DFT results

Measurements on CNBr (Pmmn) find a formation enthalpy of 33.58 kcal/mol (298 K). r2SCAN+D4 gives CNBr in Pmmn an energy of formation of 0.51 eV per atom. r2SCAN gives Li3Ni4MnO8 in P1 an energy of formation of -1.66 eV per atom. PBE predicts that Li2EuSiO4 in #121 has an energy of formation of -2.63 eV per atom. HSEsol gives Tl2Cd3Se4 in #21 an energy of formation of -0.50 eV per atom. HSE06 gives KLuO2 in #166 an energy of formation of -2.82 eV per atom. r2SCAN predicts that LaAu in #62 has an energy of formation of -0.90 eV per atom. r2SCAN+rVV10 predicts that Ta11Re2Os3Se2 in P4mm has an energy of formation of -0.40 eV per atom. r2SCAN predicts that CeNiGe3 in #65 has an energy of formation of -0.60 eV per atom. PBE gives LaB3O6 in #173 (spin-paired calculation) an energy of formation of -2.61 eV per atom. PBE gives SrIn2P2 in #194 an energy of formation of -0.62 eV per atom. HSE06 gives Li2AgSb in #216 an energy of formation of -0.53 eV per atom. PBE predicts that ScPtAs in Pnma (no spin) has an energy of formation of -1.08 eV per atom. HSE06 gives Ba2CoWO6 in #225 an energy of formation of -2.52 eV per atom. r2SCAN gives YNi4Si2 in #136 an energy of formation of -0.65 eV per atom. r2SCAN gives LuMnNi4 in #216 an energy of formation of -0.35 eV per atom. r2SCAN0 gives Cs2ZrF6 in #164 an energy of formation of -3.78 eV per atom.